According to GLLB-SC, titanite-type CaGe2O5 (C2/c, no. 15) has a direction-averaged hole mass m_h (harmonic mean) of 3.000 m₀.
According to r2SCAN+D3(BJ), C24H28N2O4 (C2/c, no. 15) (at a pressure of 1 GPa) has a direction-averaged hole mass m_h (harmonic mean) of 3.377 m₀.
At the DFT (PBEsol) level, RbAu2PSe4 (I222, no. 23) (biaxial ε_∥ = +1.5%, (001) plane) shows a direction-averaged hole mass m_h (harmonic mean) of 0.501 m₀, a strain-induced change in total energy of 1.860 meV per atom and a mean biaxial stress (tension positive) of 0.707 GPa.
According to r2SCAN meta-GGA, Ge3Sn2SiN8 (Pm) (remark: doubtful) has a direction-averaged hole mass m_h (harmonic mean) of 9.167 m₀.
At the DFT (PBEsol) level, In4AlP3Sb2 (Imm2, no. 44) (at a pressure of 8 GPa) shows a direction-averaged hole mass m_h (harmonic mean) of 0.140 m₀.
At the r2SCAN meta-GGA level, Be3Hg2Zn3S8 (P3m1, no. 156) shows a direction-averaged hole mass m_h (harmonic mean) of 0.772 m₀.
According to r2SCAN+rVV10, double perovskite Sr2AlNbO6 (biaxial ε_∥ = +0.75%, (111) plane) (remark: doubtful) has a direction-averaged hole mass m_h (harmonic mean) of 1.163 m₀.
According to r2SCAN meta-GGA, RbPtO6I (P312, no. 149) (remark: doubtful) has a direction-averaged hole mass m_h (harmonic mean) of 6.404 m₀.
At the DFT (PBEsol) level, Ag4SiGeS6 (P1, no. 1) shows a direction-averaged hole mass m_h (harmonic mean) of 0.472 m₀.
According to mBJ, SnGeO4 (Cmmm, no. 65) has a direction-averaged hole mass m_h (harmonic mean) of 1.647 m₀.
At the r2SCAN meta-GGA level, K2AgCoCl6 (P-3m1, no. 164) (remark: doubtful) shows a direction-averaged hole mass m_h (harmonic mean) of 3.038 m₀.
According to GLLB-SC, SiH8 (I-4m2, no. 119) (at a pressure of 0.5 GPa) (remark: doubtful) has a direction-averaged hole mass m_h (harmonic mean) of 3.195 m₀.
According to r2SCAN meta-GGA, K2YBiS4 (P2/m, no. 10) (remark: doubtful) has a direction-averaged hole mass m_h (harmonic mean) of 0.951 m₀.
At the r2SCAN+D3(BJ) level, AsOFCl2 (P21/c, no. 14) (at a pressure of 4 GPa) (remark: doubtful) shows a direction-averaged hole mass m_h (harmonic mean) of 5.461 m₀.
According to r2SCAN meta-GGA, KBaBi (P-62m, no. 189) has a direction-averaged hole mass m_h (harmonic mean) of 0.288 m₀, a modulus of rigidity (Hill average) of 12.73 GPa, an isotropic Young's modulus in the Voigt–Reuss–Hill (VRH) scheme of 31.93 GPa, an elastic constant C11 of 36.63 GPa and an elastic constant C12 of 14.29 GPa.
According to DFT-LDA, NaGaS2 (I-42d) has a direction-averaged hole mass m_h (harmonic mean) of 0.585 m₀.
According to rev-vdW-DF2, FeTeCl7 (P1, no. 1) (remark: doubtful) has a direction-averaged hole mass m_h (harmonic mean) of 4.393 m₀.
At the rev-vdW-DF2 level, PF3 (Ama2, no. 40) (biaxial ε_∥ = +0.75%, (100) plane) (remark: doubtful) shows a direction-averaged hole mass m_h (harmonic mean) of 6.731 m₀.
At the r2SCAN meta-GGA level, Y2SSe2 (C2/m, no. 12) shows a direction-averaged hole mass m_h (harmonic mean) of 0.506 m₀.
At the GAM level, BaSnCl4 (P4/mmm) shows a direction-averaged hole mass m_h (harmonic mean) of 1.542 m₀.
According to DFT (PBEsol), Ti3Si4C7 (R3m) has a direction-averaged hole mass m_h (harmonic mean) of 0.782 m₀.
According to optB86b-vdW, MgSiO3 (P21/c, no. 14) (biaxial ε_∥ = +2%, (100) plane) has a direction-averaged hole mass m_h (harmonic mean) of 5.697 m₀.
At the r2SCAN+rVV10 level, SrMgS2O8 (R-3) (remark: doubtful) shows a direction-averaged hole mass m_h (harmonic mean) of 3.078 m₀.
At the DFT (PBEsol) level, MgBi2O4 (C2/m) (at 4.5 GPa) shows a direction-averaged hole mass m_h (harmonic mean) of 0.839 m₀.